{"compound": "GaRh2La", "space_group": "Pmmn, #59", "method": "DFT-r2SCAN", "partial DOS of La 5d states at EF per eV and La atom": 0.29, "partial DOS of La 4f states at EF per eV and La atom": 0.041, "partial DOS of Rh 4d states at EF per eV and Rh atom": 0.25, "partial DOS of Ga 4s states at EF per eV and Ga atom": 0.047, "partial DOS of Ga 4p states at EF per eV and Ga atom": 0.33}
{"compound": "AlGa3Ir2Ca2", "space_group": "Cm, #8", "method": "DFT-r2SCAN", "partial DOS of Ca 3d states at EF per eV and Ca atom": 0.32, "partial DOS of Ir 5d states at EF per eV and Ir atom": 0.45, "partial DOS of Ga 4s states at EF per eV and Ga atom": 0.053, "partial DOS of Ga 4p states at EF per eV and Ga atom": 0.44, "partial DOS of Al 3p states at EF per eV and Al atom": 0.42}
{"compound": "Al5Zn12Y2", "space_group": "R-3m, #166", "method": "DFT-r2SCAN", "partial DOS of Y 4d states at EF per eV and Y atom": 0.69, "partial DOS of Zn 3d states at EF per eV and Zn atom": 0.012, "partial DOS of Al 3p states at EF per eV and Al atom": 0.25}
{"compound": "Pt9Mn2W", "space_group": "P4/mmm, #123", "method": "DFT-r2SCAN", "partial DOS of W 5d states at EF per eV and W atom": 0.63, "partial DOS of Mn 3d states at EF per eV and Mn atom": 0.090, "partial DOS of Pt 5d states at EF per eV and Pt atom": 0.57}